Computed values

Task: estimate the rev-vdW-DF2 on r2SCAN+rVV10 geometries result for a single F atom with free-standing divacancy-containing graphene (remark: barely checked against measurements).
Answer: atomic binding energy at the strongest binding site (free-atom reference, exothermic positive) 2.91 eV, deepest-site energy referenced to half the gas-phase F2 energy, negative if favorable -1.73 eV and energy relative to an adatom on the pristine sheet, at its deepest site -1.02 eV